{"compound": "PdAlSb", "space_group": "F-43m", "method": "GGA-PBEsol", "remark": "without LO-TO splitting", "highest zone-center phonon frequency [cm-1]": 209}
{"compound": "Sc4In2YN7", "space_group": "R3m", "method": "r²SCAN", "density [g/cm³]": 5.803, "mean distance to the nearest neighbour [Å]": 2.283, "lattice constant a [Å]": 3.269, "lattice constant c [Å]": 55.32, "mean distance from the Y site to its 6 nearest neighbours [Å]": 2.366}
{"compound": "ZrTi2Pd3Zn6", "space_group": "Imm2", "method": "GGA-PBEsol", "bulk modulus [GPa]": 143}
{"compound": "MoRuAg", "space_group": "I4mm", "method": "DFT-LDA", "volume [Å³/atom]": 14.9}